Computed values

| Crystal | Symmetry | Case | Functional | Result | observed |
|---|---|---|---|---|---|
| Rb2N3I | P4/mbm | Se substituting for N (5-fold site), 1 in 12 | HSE06 | theoretical maximum bandgap in the neighbourhood of the Fermi energy 2.466 eV; theoretical energy gap between occupied and unoccupied states 1.593 eV; total spin magnetic moment of the cell 1 μB; maximum local spin moment 0.220 μB | - |
| GaP (gallium monophosphide) | - | - | LDA | theoretical maximum bandgap in the neighbourhood of the Fermi energy 1.474 eV; theoretical energy gap between occupied and unoccupied states 1.474 eV | band gap 2.25 eV (zincblende, 300 K) |